gas-phase conversion of GeH3OH to GeH2(OH)2 via protonolysis by H2O with release of H2
functional: ωB97X-D3(BJ)
reaction entropy at 298 K and 1 bar: -31.6 J/(mol K)
zero-point contribution to the reaction enthalpy: -11.6 kJ/mol

a-Ga-Zn-O (cation ratio Ga:Zn = 2:1), O atom (bonded to 2 Ga and 1 Zn; 3.42 Å from the defect) at an O vacancy (charge 0; the missing O was bonded to 2 Ga and 1 Zn; nearest metals Ga at 1.5 Å, Ga at 1.7 Å, Zn at 2.6 Å, Zn at 3.2 Å and Ga at 3.6 Å)
functional: r2SCAN
remark: not checked against measurements; a learned potential made the glass; with the core hole its sign may differ
initial-state O 1s binding-energy shift (relative to its element's mean in the defect-free film): 0.74 eV
initial-state O 1s binding-energy shift (relative to the same atom without the defect): -0.02 eV

SiH2I2 adsorbed on Si-terminated PtSi(011) (axes b < a < c) precovered with 4.4 PF3 per nm², in-plane cell area 1.58 nm²
functional: RPBE//rev-vdW-DF2
remark: the same calculation in rev-vdW-DF2 missed its lab check on clean surfaces; the layer has a lower arrangement that the search missed; the search may have missed a lower arrangement of the layer; it binds differently on the clean surface
change in adsorption energy from the clean surface (positive if weaker): 0.20 eV

a single S adatom on bare TiN(111), ending in Ti
functional: rev-vdW-DF2
remark: the program warned about an electronic state
distance to the nearest Ti atom (at the easiest hop's saddle): 2.35 Å
height above the clean surface's outermost atom (at the easiest hop's saddle): 1.78 Å
Bader charge (at the easiest hop's saddle): -1.09 e
magnitude of its Hirshfeld spin moment (at the easiest hop's saddle): 0.01 μB

Sn-doped AlP (F-43m, 6.25% of Al sites substituted, 1.5×10²¹ cm⁻³), periodic neutral impurities, r2SCAN lattice of the undoped host, spin-orbit coupling neglected
functional: LAK on r²SCAN geometries
remark: the same calculation in HSE06 missed its lab check
calculated change in the band gap on doping (between the host-like band edges): -0.027 eV

Si-O bond-breaking step in the wet etch of Si(CH3)2(OH)-OSi(OH)3 (low-k organosilicate glass cluster model) by aqueous HF with HCl, 3 extra explicit H2O, [preassociated etchant] = 1 M, associative mechanism
functional: LC-ωPBE-D3(BJ)/SMD//B3LYP-D4
remark: this method missed its lab check
Gibbs energy barrier at 25 °C (largest rise from the reactants or any minimum reached first): 58.2 kJ/mol
log10 of the Eyring rate per bond in s⁻¹ (25 °C, 1 mol/L of preassociated etchant): 2.6

trigonal Ni2Al3 (No. 164), Mn(Al) defect, energetically preferred site among the inequivalent ones
functional: PBEsol on r²SCAN geometries
remark: not checked against measurements
solution energy (against bulk Mn and bulk Al): 1.64 eV

HfCp2Cl2 adsorbed on bare RuO2(110), molecular adsorption, coverage 0.85 nm⁻²
functional: r²SCAN+rVV10
remark: partly dissociated, with a bond stretched by over 18%; the slab's magnetism is unchecked; the slab's magnetism is probably much exaggerated; at best metastable, as a reacted form is lower in r2SCAN+rVV10
largest change in Hf-Cl bond length on adsorption: 0.128 Å
largest change in C-C bond length on adsorption: 0.118 Å

4H-silicon carbide, O(C)–N(C) pair, hexagonal–hexagonal C site pair, spin magnetic moment per defect of 0 μB at charge +3 and 1 μB at charge +2
functional: HISS
remark: the pair isn't bound at some charges
mass-weighted displacement ΔQ between the charge states (+3/+2): 3.27 amu^½ Å
largest displacement of an atom between the charge states (+3/+2): 0.64 Å

SiH3SiH2SiH2 adsorbed on Sc/Si-terminated ScSi(010) (axes c < a < b)
functional: rev-vdW-DF2
remark: an adsorbate has partly split
shortest bond from adsorbate Si to surface Si: 2.38 Å
longest Si-Si bond length within the adsorbate: 2.90 Å

tetragonal tungsten disilicide (No. 139), Rh diffusion via vacancies, substitutional on the W site, paired with V_W
functional: PBEsol on r²SCAN geometries
remark: not checked against measurements; an upper bound; activation energies built on it missed their lab check
migration barrier (within the (001) plane): 6.72 eV
upper bound on the migration barrier (in all three dimensions): 7.71 eV
top of the highest hop in which the guest moves (above the lowest guest-vacancy pair): 5.59 eV

ZnF2(110), reaction Zn* + 2 F* + H2O(g) → Zn vacancy + ZnF(OH)(g) + HF(g) at a top Zn atom (originally bonded to 5 F), surface area of 1.65 nm² per cell
functional: r²SCAN+rVV10
remark: this method missed its lab check on which materials etch
overall reaction energy per atom removed: 4.31 eV